Simulation summary

- monoclinic P$_{4}$O$_{6}$ (space group P2$_{1}$/m): r2SCAN+rVV10 (remark: elastically unstable) elastic stiffness C46 7.8 GPa
- triclinic C$_{12}$H$_{30}$N$_{4}$O$_{4}$ (space group P$\bar{1}$): r2SCAN+rVV10 elastic stiffness C24 12.6 GPa, elastic stiffness C25 -7.8 GPa, elastic stiffness C26 -10.2 GPa, elastic stiffness C34 2.9 GPa, elastic stiffness C35 -0.6 GPa, elastic stiffness C36 -3.1 GPa
- orthorhombic HoZn$_{2}$ (space group Imma): r2SCAN elastic stiffness C11 162 GPa, elastic stiffness C12 36.1 GPa, elastic stiffness C13 49.9 GPa, elastic stiffness C22 130 GPa, elastic stiffness C23 51.8 GPa, elastic stiffness C33 120 GPa
- orthorhombic SnOF$_{2}$ (space group Pca2$_{1}$): r2SCAN+rVV10 (remark: elastically unstable) elastic stiffness C11 161 GPa, elastic stiffness C12 21.3 GPa, elastic stiffness C13 62.8 GPa, elastic stiffness C22 76.2 GPa, elastic stiffness C23 23.0 GPa, elastic stiffness C33 164 GPa
- tetragonal Ag$_{2}$CuSiSe$_{4}$ (space group I$\bar{4}$): r2SCAN elastic stiffness C11 73.3 GPa, elastic stiffness C12 61.9 GPa, elastic stiffness C13 53.5 GPa, elastic stiffness C33 67.7 GPa, elastic stiffness C44 17.1 GPa, elastic stiffness C66 22.4 GPa
- triclinic C$_{16}$H$_{12}$N$_{2}$O (space group P1): r2SCAN+rVV10 elastic stiffness C45 1.7 GPa, elastic stiffness C46 -1.1 GPa, elastic stiffness C56 0.3 GPa
- rhombohedral Nb$_{2}$Cr$_{3}$Al (space group R$\bar{3}$m): r2SCAN elastic stiffness C11 346 GPa, elastic stiffness C12 196 GPa, elastic stiffness C13 116 GPa, elastic stiffness C33 384 GPa, elastic stiffness C44 96.9 GPa, elastic stiffness C14 4.4 GPa
- monoclinic Y$_{3}$Cu$_{2}$Al$_{4}$ (space group C2/m): r2SCAN elastic stiffness C11 162 GPa, elastic stiffness C12 51.7 GPa, elastic stiffness C13 31.2 GPa, elastic stiffness C22 169 GPa, elastic stiffness C23 49.4 GPa, elastic stiffness C33 143 GPa
- 6H-Ru2ErBa3O9: r2SCAN elastic stiffness C11 222 GPa, elastic stiffness C12 81.4 GPa, elastic stiffness C13 91.1 GPa, elastic stiffness C33 239 GPa, elastic stiffness C44 47.9 GPa
- monoclinic NaGeTaO$_{5}$ (space group C2/c): r2SCAN elastic stiffness C44 39.5 GPa, elastic stiffness C55 96.5 GPa, elastic stiffness C66 49.2 GPa, elastic stiffness C15 23.8 GPa, elastic stiffness C25 20.2 GPa, elastic stiffness C35 -31.2 GPa
- ScZr4In (space group Cmmm): r2SCAN elastic stiffness C11 106 GPa, elastic stiffness C12 66.2 GPa, elastic stiffness C13 75.9 GPa, elastic stiffness C22 102 GPa, elastic stiffness C23 79.8 GPa, elastic stiffness C33 98.0 GPa
- monoclinic PtS$_{2}$ (space group P2$_{1}$/c): r2SCAN+rVV10 elastic stiffness C44 79.3 GPa, elastic stiffness C55 25.2 GPa, elastic stiffness C66 4.0 GPa, elastic stiffness C15 -2.2 GPa, elastic stiffness C25 -7.0 GPa, elastic stiffness C35 -60.7 GPa
- triclinic AgTe$_{2}$F$_{9}$ (space group P$\bar{1}$): r2SCAN elastic stiffness C45 3.7 GPa, elastic stiffness C46 2.3 GPa, elastic stiffness C56 1.8 GPa
- monoclinic Y$_{2}$NiAlO$_{6}$ (space group P2$_{1}$/c): r2SCAN+U elastic stiffness C44 133 GPa, elastic stiffness C55 109 GPa, elastic stiffness C66 71.6 GPa, elastic stiffness C15 12.8 GPa, elastic stiffness C25 -14.1 GPa, elastic stiffness C35 6.6 GPa
- YbNiCu4 (space group F-43m): r2SCAN elastic stiffness C11 172 GPa, elastic stiffness C12 95.1 GPa, elastic stiffness C44 46.4 GPa
- monoclinic ScHf$_{2}$ (space group C2/c): r2SCAN elastic stiffness C11 167 GPa, elastic stiffness C12 52.5 GPa, elastic stiffness C13 51.7 GPa, elastic stiffness C22 165 GPa, elastic stiffness C23 49.7 GPa, elastic stiffness C33 170 GPa
- CuVF6 (space group P-1): r2SCAN elastic stiffness C11 65.5 GPa, elastic stiffness C12 -1.0 GPa, elastic stiffness C13 33.4 GPa, elastic stiffness C22 42.4 GPa, elastic stiffness C23 22.5 GPa, elastic stiffness C33 95.1 GPa
- rhombohedral GeP$_{2}$S$_{6}$ (space group R3): r2SCAN+rVV10 elastic stiffness C15 2.1 GPa
- orthorhombic ThFe$_{2}$SiC (space group Cmcm): r2SCAN elastic stiffness C44 72.7 GPa, elastic stiffness C55 120 GPa, elastic stiffness C66 90.4 GPa
- monoclinic Sc$_{3}$PTe (space group P2$_{1}$/m): r2SCAN elastic stiffness C44 56.0 GPa, elastic stiffness C55 40.2 GPa, elastic stiffness C66 57.7 GPa, elastic stiffness C15 7.4 GPa, elastic stiffness C25 -1.9 GPa, elastic stiffness C35 -6.0 GPa
- triclinic Ag$_{2}$NiPdF$_{6}$ (space group P$\bar{1}$): r2SCAN+U elastic stiffness C44 15.3 GPa, elastic stiffness C55 15.8 GPa, elastic stiffness C66 15.4 GPa, elastic stiffness C14 -5.1 GPa, elastic stiffness C15 6.3 GPa, elastic stiffness C16 -8.5 GPa
- orthorhombic Cs$_{3}$RuO$_{3}$ (space group Cmcm): r2SCAN+rVV10 elastic stiffness C44 10.0 GPa, elastic stiffness C55 8.7 GPa, elastic stiffness C66 6.6 GPa
- trigonal Ti$_{4}$In$_{2}$ON (space group P$\bar{3}$m1): r2SCAN elastic stiffness C11 256 GPa, elastic stiffness C12 79.8 GPa, elastic stiffness C13 114 GPa, elastic stiffness C33 244 GPa, elastic stiffness C44 86.9 GPa, elastic stiffness C14 -11.7 GPa
- orthorhombic YScAl (space group Cmcm): r2SCAN elastic stiffness C11 88.3 GPa, elastic stiffness C12 47.8 GPa, elastic stiffness C13 54.8 GPa, elastic stiffness C22 134 GPa, elastic stiffness C23 6.1 GPa, elastic stiffness C33 130 GPa